First-principles data

formula & system & functional & remark & initial-state O 1s binding-energy shift (relative to its element's mean in the defect-free film) [eV] & initial-state O 1s binding-energy shift (relative to the same atom without the defect) [eV] \\
\hline
indium gallium oxide (amorphous, 1 In per 1 Ga) & O atom (bonded to 2 In and 1 Ga; 3.91 Å from the defect) at interstitial H (charge -1; as H on metal; nearest metals Ga at 1.5 Å, In at 1.9 Å, In at 3.1 Å, Ga at 3.2 Å and Ga at 3.2 Å) & r2SCAN & not checked against measurements; a learned potential made the glass; usually not the lowest form at this charge; without the cell's charged background, about 0.2 eV higher per unit of positive charge; with the core hole its sign may differ & -0.52 & -0.61 \\
amorphous InGaZnO4 of low density (5.24 g/cm³) & O atom (bonded to 1 Ga and 2 Zn; 3.98 Å from the defect) at an O vacancy (charge 0; the missing O was bonded to 2 In and 2 Zn; nearest metals In at 2.1 Å, In at 2.1 Å, Zn at 2.5 Å, Zn at 2.6 Å and Ga at 3.7 Å) & r2SCAN & not checked against measurements; a learned potential made the glass; includes a lasting rearrangement of the glass; with the core hole its sign may differ & -0.11 & 0.01 \\